Calculated properties

Calculations on near-interfacial V_O defect with one Cl atom added, a-HfO₂ on a-In₂O₃ (distance from interface 1 into the amorphous HfO₂: 2.0 Å) with HISS (remark: one site in one model; a lower structure may be missing; includes a wider rearrangement of the stack; not checked against measurements) yield a binding energy (positive if bound) relative to a free Cl atom (Fermi level at the VBM of amorphous In2O3) of 3.02 eV and a binding energy (positive if bound) relative to a free Cl atom (Fermi level at mid-gap of amorphous In2O3) of 1.54 eV.
With HSE06 (partly with r2SCAN force constants) + T-matrix and Boltzmann transport, we obtain for the O vacancy in monoclinic ZrO₂ (P2₁/c) (three-coordinate oxygen site, charge state +2, defect density 1 × 10^20 cm^-3, without electron-phonon scattering) (remark: the same calculation in r2SCAN missed its lab check on dopants that give free carriers; the defect's scattering is probably a little low; the host's anharmonic force constants fit less well than usual; a lower structure may have been missed; this charge state may not be the stable one) a mean phonon-defect scattering rate (1.5 THz) of 2.0 ns⁻¹, a mean phonon-defect scattering rate (2 THz) of 6.8 ns⁻¹, a mean phonon-defect scattering rate (3 THz) of 47 ns⁻¹, a mean phonon-defect scattering rate (4 THz) of 110 ns⁻¹, a mean phonon-defect scattering rate (6 THz) of 130 ns⁻¹ and a mean phonon-defect scattering rate (8 THz) of 160 ns⁻¹.
Calculations on the elementary step SiHOCH(CH₂N(CH₃)₂)(CH₃)* → SiOCH(CH₂N(CH₃)₂)(CH₃)* + H* on the (111) surface of nickel with r2SCAN+rVV10//rev-vdW-DF2 (remark: the same calculation in rev-vdW-DF2 missed its lab check) yield an activation barrier from the adsorbed reactant of 0.07 eV.
With harmonic transition-state theory on rev-vdW-DF2, we obtain for the reaction SiHN(C(CH3)(NCH3))(CH3)* → Me-amd* + SiH* on Rh(111) (Me-amd: N,N'-dimethylacetamidinate) (remark: this method missed its lab check on barriers) a log10 of the forward rate constant in s⁻¹ (200 °C) of 10.8, a log10 of the forward rate constant in s⁻¹ (300 °C) of 11.2, a log10 of the forward rate constant in s⁻¹ (400 °C) of 11.5 and a log10 of the backward rate constant in s⁻¹ (300 °C, per site at unit coverages) of 9.2.
Calculations on the reaction C2H3O2* + NH3 → AcOH + NH2* at a full inhibitor layer of acetic acid (bound by AcOH + OH* → C2H3O2* + H2O; 3.4 per nm²) on a-SiO₂ with a surface OH coverage of 4.1 per nm² (surface cell area 1.45 nm²) with ωB97M-V//r2SCAN+rVV10 (remark: r2SCAN+rVV10 missed its lab check on layers' densities and losses; a higher saddle may lie on the way; one patch of a glass that a learned potential made; the slab has a lower form) yield an activation barrier (from the adsorbed state) of 0.85 eV and a transition-state energy (relative to the separated reactants) of 0.37 eV.
With B2GP-PLYP-D3(BJ)//ωB97X-D3(BJ), we obtain for the gas-phase dissociative ionization e⁻ + EtCpH → C7H9 (SMILES C[CH]C1=CC=CC1) + H⁺ + 2 e⁻ (parent molecule: 1-ethylcyclopentadiene) (remark: this method's mean absolute error is over its lab check's limit; spin-contaminated) a thermochemical threshold energy at 0 K of 16.92 eV.
Calculations on a near-interface V_O at Si(001)/SiO₂, interface model 2 (1.4 Å into the Si from interface 1, total charge 0, reaction: Si-Si + H2O → Si-OH + H-Si) with HSE06 (remark: one path at one site in one model; may include a change elsewhere in the stack; not checked against measurements) yield a forward barrier of 1.35 eV, a reverse barrier of 1.30 eV and a reaction energy (final less initial state) of 0.05 eV.
Calculations on the surface reaction Ta(CH₃)Br₄* + H* → TaBr₄* + CH₄* on the Al-terminated Al₃Ta(110) surface with harmonic transition-state theory on rev-vdW-DF2 (remark: this method missed its lab check on barriers) yield a log10 of the backward rate constant in s⁻¹ (300 °C, per site at unit coverages) of -6.3.